Calculated properties

crystal  symmetry  case  method  remark  result
tetragonal SrZn3Si  I4mm, No. 107  -  PET-MAD-S 1.6 (machine-learned potential)  -  lowest zone-centre optic mode frequency (negative when imaginary) 96.51 1/cm
rhombohedral Cd5STe4  R3m, No. 160  -0.8% uniaxial strain along [1-100]  GGA-PBEsol  without LO-TO splitting  ω_max(Γ) 266 1/cm
orthorhombic W3Pt6CoCu2  Cmmm, No. 65  -  GGA-PBEsol  -  V/N 14 Å³ per atom
tetragonal Fr2MnI2Cl4  I4/mmm, No. 139  -1% biaxial strain in the (001) plane  r²SCAN  doubtful: the gap is so narrow that the bands may be crossed or inverted  calculated electronic band gap 0.1 eV
stannite Zn2CuInS4  I-42m  -  GGA-PBEsol  doubtful  relative permittivity εr (electronic contribution, averaged over directions) 7.757; long-wavelength index of refraction (isotropic average) 2.785
monoclinic Nb2AsP  Pc, No. 7  -  r²SCAN  -  polycrystalline transverse sound velocity 3.829 km/s; Debye temperature from elastic constants 495.1 K
CaScNi2Ga2  P-3m1  -  DFT-LDA  without LO-TO splitting  ω_max(Γ) 257 1/cm
orthorhombic BaSrZnAs2  Cmc21, No. 36  -  HSE  -  electron effective mass 0.16 m0